Simulation summary

## amorphous InGaZnO4 with 6.9 OH groups/nm², surface Ga atom (bonded to 4 O, and to O of the adsorbate; 2.3 Å below the adsorbate-free surface's top heavy atom) beside intact adsorbed MeOH, 0.86 nm⁻² coverage
PBEsol ΔSCF on r²SCAN+rVV10 geometries results
remark: its lab check passed, but had no case like this; one small patch, and a learned potential made the glass; the surface is metastable, as it has a lower form; at best metastable, as a reacted form is lower
ΔBE(Ga 2p3/2) vs. the substrate peak: 0.54 eV